{"formula": "D022 VPt3", "sg": "I4/mmm", "case": "Ir substituting for V, 20% Ir", "xc": "DFT (r2SCAN)", "density of states within about 0.4 eV of the Fermi energy [states/eV per atom]": 0.827, "spin polarization P close to the Fermi level [%]": 29.77, "net spin magnetic moment per cell [μB]": 3.519, "highest spin magnetic moment among all atomic sites [μB]": 1.321}